DFT results

With DFT (PBEsol), we obtain for CoAgAl₂ intermetallic [P4mm] a formation enthalpy of -0.1 eV atom⁻¹. With r2SCAN+rVV10, we obtain for Pb₂TiNbO₆ (lead titanium niobium oxide) [P4/mmm] (remark: doubtful: it includes the strain energy of another functional's geometry) a formation enthalpy of -2.4 eV atom⁻¹.